[PBE0-D3(BJ)//ωB97X-D3(BJ)] gaseous V(OiPr)2, name: diisopropoxovanadium (remark: not checked against measurements): VIE = 7.05 eV, ionization energy (adiabatic) = 6.87 eV, EA_vert = 0.13 eV, adiabatic electron affinity (AEA) = 0.18 eV, vertical detachment energy of the anion = 0.18 eV
[PBE0-D3(BJ)//ωB97X-D3(BJ)] the gas-phase ion-pair formation e⁻ + SiH2Ph → SiHPh⁺ + H⁻ + e⁻ (remark: not checked against measurements): thermochemical threshold Eth(0 K) = 9.98 eV
[r²SCAN+rVV10 on rescaled r²SCAN geometries] rhodium aluminide (RhAl) (space group No. 221), Nᵢ defect, minimum-energy position, for NH₃ decomposing to dissolved N and free H₂ (remark: not checked against measurements): dissolution energy neglecting zero-point vibrations = 3.88 eV, dissolution energy with r2SCAN zero-point correction = 3.46 eV
[HSE06] wurtzite GaN doped with 25% Sb on the cation sites, unstressed single-domain crystal, disorder represented by a single Ga₃₆Sb₁₂N₄₈ quasirandom cell (remark: the same calculation in r2SCAN+rVV10 missed its lab check; functionals disagree widely): piezoelectric charge constant d33 = -1.7 pm/V, effective piezoelectric coefficient d33,f of a clamped film along c = -0.76 pm/V
[transition-state theory on r²SCAN+rVV10] Na₂Si₂O₅ with an amorphous structure, reaction Na-O + H2O → Na-OH + H-O of one molecule with one Na-O bond, for cleavage of one typical Na–O bond of length 2.23 Å, Na center bound to 5 O, departing O bound to 1 Si and 3 Na, angles at O of 97°, 97° and 134° to the bond (remark: not checked against measurements; a learned potential made the glass; other bonds change too; includes the molecule's move from another atom, where it may react more easily; the attacked bond doesn't fully break; no tunnelling or back reaction): log10(A/s⁻¹) at 25 °C (ZPE term included in A) = 13.2, log10(A/s⁻¹) at 400 °C (ZPE term included in A) = 13.2, log10(A/s⁻¹) at 900 °C (ZPE term included in A) = 13.3
[scalar-relativistic LDA] isolated neutral N–Al atom pair, lowest-energy spin-unrestricted solution found (remark: unlike r2SCAN's): 2M_S at R = 1.5 Å = 0.00
[r²SCAN-D4/SMD//B3LYP-D4] cleavage of the Si-N bond in Si(NH₂)₃-NH₂ (Si3N4 cluster model) by aqueous F⁻ in the presence of NH₄⁺, associative mechanism, 3 additional explicit waters, preformed etchant complex at 1 mol/L (remark: this method missed its lab check; ωB97M-V's Si-N barriers are far below those from measured etch rates): Δ‡G at 25 °C (greatest increase from the reactants or any preceding local minimum) = 37.0 kJ mol⁻¹, log10 of the per-bond transition state theory rate in s⁻¹ at 25 °C with 1 M preformed etchant complex = 6.3
[PBEsol on rescaled r²SCAN geometries] PtAl (space group No. 198), isolated [111] nanowire with a diameter of 1.18 nm, made, periodic Al₃₂Pt₃₂ cell of 64 atoms, current parallel to the wire, at 300 K (remark: not checked against measurements; the k-mesh may miscount a channel): ballistic-limit conductance (chemical potential shift Δμ = -0.2 eV) = 2.84 G₀, ballistic-limit conductance (chemical potential shift Δμ = -0.1 eV) = 3.07 G₀, ballistic-limit conductance (chemical potential shift Δμ = +0.1 eV) = 2.63 G₀, ballistic-limit conductance (chemical potential shift Δμ = +0.2 eV) = 2.59 G₀
[RPBE-D3//r²SCAN+rVV10] CF₃COOH/Si(100)-(2×1)-H (one H bonded to each dimer atom), coverage 0.85 per nm², reacted: 1 of its O on 1 Si, 1 of its C on 1 Si, inserted into a surface bond, and in the surface 1 Si-Si bond opened (remark: not checked against measurements; other products may be lower): ΔE_ads, reactive, from the gas phase (exothermic < 0) = -0.56 eV
[r²SCAN-D4//ωB97X-D3(BJ)] NH₂⁻ formation via V atom loss upon electron attachment to gas-phase V(NH₂) (remark: not checked against measurements; a ground state's spin is unsure): thermochemical threshold Eth(0 K) = 3.42 eV
[optB88-vdW//rev-vdW-DF2] AlH(CH₃)* → AlH* + CH₃* on Al-terminated Al₃Ta(110) (remark: this method puts whole depositions too far uphill): reaction energy relative to isolated adsorbed species, without coadsorbate interactions = 0.68 eV
[HSE06 on r²SCAN geometries] amorphous indium zinc oxide with an atomic In:Zn ratio of 1:1, O atom (bonded to 3 In and 1 Zn at 2.05 to 2.39 Å), no defects, quench #4 (remark: such values missed their lab check; a learned potential made the glass): ¹⁷O quadrupolar coupling constant C_Q = 2.54 MHz